DFT results

Within ωB97M-V//ωB97X-D3(BJ), the vapor-phase ligand metathesis of HfCl4 with In(CH3)3 giving Hf(CH3)Cl3 and In(CH3)2Cl (remark: not checked against measurements) is found to have an enthalpy of the singlet transition state for step 2 of 2 relative to the separated reactants at 298 K of -27.1 kJ/mol.